one adsorbed palladium atom at a step with a triangular microfacet (B type) on the (0001) surface of titanium | r2SCAN+rVV10 (remark: this method missed its lab check on barriers) | barrier to adatom hopping along the ascending step edge, on the lower terrace side: 0.083 eV | activation energy for hopping down over the step edge, starting at the upper edge: 1.235 eV | downhill exchange barrier at the step, from the upper edge: 0.328 eV
one adsorbed tungsten atom at a step with a triangular microfacet (B type) on the (111) surface of palladium | GGA-PBEsol (remark: the same calculation in r2SCAN+rVV10 missed its lab check on barriers; the adatom is metastable, as it's lower once it enters or rearranges the surface; it may sink or react before it hops; the program warned about an electronic state) | barrier to adatom hopping along the ascending step edge, on the lower terrace side: 0.323 eV